[DFT-PBE] orthorhombic Ba2InBi (#38): lattice constant a = 4.893 Å, lattice constant b = 5.321 Å, lattice constant c = 12.98 Å, density = 5.880 g/cm³, mean distance to the nearest neighbour = 3.431 Å, shortest distance from Bi to its first shell of neighbours = 3.175 Å
[DFT-PBEsol] tetragonal ordered Hf0.5Ti0.5O2 (#113), -1.2% (001) biaxial strain: lattice constant a = 4.655 Å, lattice constant c = 6.207 Å, density = 7.171 g/cm³, mean distance to the nearest neighbour = 1.966 Å, shortest distance from O to its first shell of neighbours = 1.943 Å, longest distance from O to its first shell of neighbours = 2.078 Å; vs experimental value: unstrained Hf0.5Ti0.5O2 (Pbcn): density = 7.21 g/cm³
[DFT-PBE] monoclinic Zr2TiN3 (#12), uniaxial strain ε = -2.4% along [010]: lattice constant a = 16.64 Å, lattice constant b = 3.102 Å, lattice constant c = 5.528 Å, density = 6.730 g/cm³, mean distance to the nearest neighbour = 2.207 Å, shortest distance from N to its first shell of neighbours = 2.153 Å
[DFT-PBEsol] tetragonal Na3Cl2Br (#139), +1% (110) biaxial strain: lattice constant a = 4.055 Å, lattice constant c = 17.27 Å, density = 2.571 g/cm³, mean distance to the nearest neighbour = 2.806 Å, shortest distance from Br to its first shell of neighbours = 2.847 Å, longest distance from Br to its first shell of neighbours = 2.954 Å